[rVV10] C24H15F6O8NS8 (space group P-1): G_Hill = 10.99 GPa, E_VRH = 29.24 GPa, Poisson's ratio from the Hill-averaged bulk and shear moduli = 0.331
[optB86b-vdW] CoCrTa2 (space group P4/mmm): atomic volume = 14.3 A^3/atom
[GGA-PBEsol] Al2GaP3 (space group Cc), +1% axial strain in the [100] direction: atomic volume = 20.5 A^3/atom
[r²SCAN] CuSnZr6 (space group Pm-3), +1% axial strain in the [111] direction: lattice constant a = 5.545 Å, crystallographic density Dx = 7.109 g/cc, mean nearest-neighbour (NN) spacing = 2.801 Å, smallest first-neighbour distance of tin = 3.106 Å, distance from Sn to its farthest first-shell neighbor = 3.123 Å, mean strain normal to the load axis = -0.303 %